DFT results

O vacancy with added 2 H near the interface of orthorhombic Hf0.5Zr0.5O2(100) on amorphous SiO2, 0.3 Å from interface 1, on the orthorhombic Hf0.5Zr0.5O2 side | DFT-HSE06 (remark: one site in one model; this method missed its lab check) | isotropic HFCC (91Zr) of the atom with the largest spin population, charge state +1: 107.3 MHz